DFT results

| Crystal | Space group | Case | Method | Remark | Result |
|---|---|---|---|---|---|
| monoclinic HfO2 | P21/c | C on O's site next to La on Hf's site, on the O site with 4 Hf neighbours at a mean 2.20 Å, net spin 1 μB at charge -2 and 0 μB at charge -3, in a metastable form at charge -3 | HSE | the pair isn't bound at some charges; such values missed their lab check | relaxation energy (charge -2, from the geometry of charge -3) 0.95 eV; Huang Rhys factor (charge -2, from the geometry of charge -3) 29; effective phonon energy (charge -2, along the -2/-3 configuration coordinate) 26 meV; relaxation energy (charge -3, from the geometry of charge -2) 0.93 eV; Huang Rhys factor (charge -3, from the geometry of charge -2) 27; effective phonon energy (charge -3, along the -2/-3 configuration coordinate) 27 meV |
| wurtzite gallium mononitride | P6$_{3}$mc | complex of an In substitutional on Ga and a Fe substitutional on Ga (In$_{\mathrm{Ga}}$–Fe$_{\mathrm{Ga}}$), spin state with total moment 4 μB for defect charge +1 and 5 μB for defect charge 0 | DD-r²SCAN | from an extrapolated curve; such values missed their lab check | relaxation energy (charge +1, from the geometry of charge 0) 0.30 eV; Huang Rhys factor (charge +1, from the geometry of charge 0) 5.8 |